First-principles data

HSE06+D3 gives Ca₂TeI₂ (R3̄m) an energy of formation of -1.86 eV per atom.

harmonic phonons (r2SCAN+U, with PBEsol+U's Born charges) predicts that momoiite (Mn₃V₂Si₃O₁₂) has a lowest optical phonon at Γ (negative if imaginary) by r2SCAN+U of 84 cm⁻¹, a mean phonon frequency by r2SCAN+U of 430 cm⁻¹, a zero-point energy by r2SCAN+U of 79.9 meV per atom, a top of the phonon spectrum by r2SCAN+U of 1008 cm⁻¹, a root-mean-square displacement of O along one axis at 0 K by r2SCAN+U of 0.0549 Å and a mean force constant of O by r2SCAN+U of 276 N/m.